Mg6GeO8 [Fm-3m], -3% biaxial strain in the (001) plane
functional: DFT-PBEsol
mean atomic volume: 9.5 Å^3/atom

Ti4MoPd3 [P4/mmm]
functional: HISS
mean atomic volume: 15.6 Å^3/atom

NbVMo [P3m1]
functional: hybrid DFT (HSE06)
mean atomic volume: 15.4 Å^3/atom

ScZrTi2P2 [I4mm]
functional: hybrid DFT (HSE06)
mean atomic volume: 16.4 Å^3/atom

MgCdSi2P4 [I-4]
functional: PET-MAD-S 1.6 (machine-learned potential)
mean atomic volume: 21.1 Å^3/atom

TaZr3Mo3Al [R3]
functional: optB86b-vdW
mean atomic volume: 18.1 Å^3/atom

LaGaSe2 [Pmc21]
functional: DFT (LDA)
mean atomic volume: 23.4 Å^3/atom

CdZn3TeSSe2 [Amm2]
functional: SevenNet-0 (machine-learned potential)
mean atomic volume: 25.6 Å^3/atom